Zr$_{3}$Mo$_{5}$ (Im$\bar{3}$m) by r2SCAN+rVV10 -> atomic volume 17.5 Å³ per atom